First-principles data

a collision-limit estimate on CCSD(T)//PBE0-D3(BJ) gives the gas-phase reaction In(iPr-amd) → In + iPr-amd (iPr-amd: N,N'-diisopropylacetamidinato) (remark: not checked against measurements; spin-orbit coupling is treated only roughly) a log10(k∞,max/s⁻¹) at 200 °C of -18.8, a log10(k∞,max/s⁻¹) at 300 °C of -12.6 and a log10(k∞,max/s⁻¹) at 400 °C of -8.2.